Computed values

[r²SCAN] a-Si₂₆.₉Ta₆.₉Al₂.₅O₄₁.₄N₂₂.₃ (remark: a learned potential made the glass): formation energy = -2.166 eV/atom